Compound; Case; Theory; Remark; Surface-normal component of the infrared intensity per cell [km/mol]
hydroxylated α-cristobalite SiO₂(101) (single silanols, 4.9 OH/nm²); "band of the Si-O stretch of O bonded to Hf and Si (mixed with the Hf-O stretch of O bonded to Hf and Si; one mode per cell) at the reacting site before the step Hf-O-H* + ZnEt2 → Hf-O-ZnEt* + C2H6 (earlier: HfCl4 binds at O-H and loses Cl as HCl, then H2O replaces the grafted group's Cl with OH, releasing HCl (three times)), in-plane cell area of 1.6 nm²"; r2SCAN+rVV10; not checked against measurements; 400